First-principles data

GAM predicts that Ta2BaKO6 in Fm-3m, #225 has a volume of 14 Å³/atom.
r²SCAN predicts that 1T-PdTe2 (-0.75% uniaxial strain along [0001]) has a mean transverse normal strain of 0.143 %.